ordered BiSb0.5As0.5 [R3m] by r²SCAN+rVV10 -> density of states at the Fermi level with spin-orbit coupling 0.17 per eV per atom
Y4GaI5 [C2/m] by r²SCAN+rVV10 -> density of states at the Fermi level with spin-orbit coupling 0.46 per eV per atom
TiTaAu4 [P4/mmm] by r²SCAN -> density of states at the Fermi level with spin-orbit coupling 0.60 per eV per atom
Mn3CoIr12 [P4/mmm] by r²SCAN -> density of states at the Fermi level with spin-orbit coupling 0.84 per eV per atom, binding energy per atom relative to free atoms (SOC included) 5.86 eV atom⁻¹
Ba3Ca2Sb4 [C2/m] by r²SCAN+rVV10 -> density of states at the Fermi level with spin-orbit coupling 0.08 per eV per atom
Ba4PdPtBr2 [P2/m] by r²SCAN+rVV10 -> density of states at the Fermi level with spin-orbit coupling 0.65 per eV per atom
TaW7 [R-3m] by r²SCAN -> density of states at the Fermi level with spin-orbit coupling 0.34 per eV per atom, binding energy per atom relative to free atoms (SOC included) 7.65 eV atom⁻¹
BaAuInAl2 [I4mm] by r²SCAN -> density of states at the Fermi level with spin-orbit coupling 0.39 per eV per atom
Y4PTeS2 [P2/m] by r²SCAN -> density of states at the Fermi level with spin-orbit coupling 0.36 per eV per atom
Li4MgPt2Al [P-4m2] by r²SCAN -> density of states at the Fermi level with spin-orbit coupling 0.29 per eV per atom, binding energy per atom relative to free atoms (SOC included) 3.36 eV atom⁻¹
FrInSn [P4/nmm] by r²SCAN -> density of states at the Fermi level with spin-orbit coupling 0.23 per eV per atom
Pt3Ga2As [Cmcm] by r²SCAN -> density of states at the Fermi level with spin-orbit coupling 0.40 per eV per atom